Simulation summary

Compound & Space group & System & Functional & Remark & Result & experiment \\
\hline
Ru₂RhNiAl₄ & Pmm2 & neutral vacant aluminum site (Va_Al) (next to 6 Al, 2 Rh and 6 Ru), 32-atom supercell & r2SCAN meta-GGA & - & mean outward NN displacement Δr around the defect -0.014 Å; greatest distance moved by any host atom 0.066 Å & - \\
rutile (titanium dioxide) & - & (100)-oriented surface, thickness t = 11.5 Å & r2SCAN meta-GGA & doubtful: it includes the strain energy of another functional's geometry & specific surface energy 1.0 J/m^2 & TiO2 (rutile, P42/mnm): mean surface energy = 2.2 J/m² (calorimetry) \\
Pb₄SnSe₅ & R-3m & - & DFT (PBEsol) & - & lattice constant a 4.288 Å; cell length c 52.55 Å; calculated density 7.990 g cm⁻³; average nearest-neighbor distance ⟨d_NN⟩ 3.025 Å; closest atom–atom distance 2.986 Å & - \\
AlBAs2 & R3m & (11-20) surface, 3.7 Å film & DFT (PBEsol) & - & ionization potential 5.5 eV & - \\
alpha-PbO2-type germanium dioxide(100) surface & Pbcn & thickness t = 6.5 Å & DFT (PBEsol) & - & specific surface energy 1.6 J/m^2 & - \\
NaHg₂(10-10) surface & P6/mmm & thickness t = 9.0 Å & DFT (PBE) & - & vacuum work function 3.7 eV & - \\
MgCdZnO₃ & Cm & - & DFT-LDA & doubtful: it includes the strain energy of another functional's geometry & heat of formation -1.8 eV/atom & - \\
δ′-dititanium nitride & - & neutral interstitial oxygen (Oᵢ), 30-atom supercell & rSCAN & - & electronic density of states near the Fermi level (within about 0.4 eV) 0.454 states/eV per atom & - \\